Calculated properties

rhombohedral CaRhSb<sub>2</sub> [R3m] | r2SCAN+rVV10 | density of electronic states g(E) within roughly 0.2 eV on either side of the Fermi level: 0.383 states/eV per atom | mean Fermi speed: 5.252 10⁵ m/s
monoclinic Au<sub>6</sub>AgIn<sub>3</sub> [P2<sub>1</sub>/m], (010) slab, d<sub>slab</sub> = 4.6 Å | GGA-PBEsol | electron work function: 4.55 eV
Ca2Cu2Ga [Immm], (100) surface, 4.2 Å film | MACE-MPA-0 (machine-learned potential) | surface energy per unit area: 0.72 J/m²
orthorhombic Ba<sub>2</sub>PbF<sub>6</sub> [Immm], (001) slab, d<sub>slab</sub> = 19.2 Å | GGA-PBEsol | ionization energy: 5.23 eV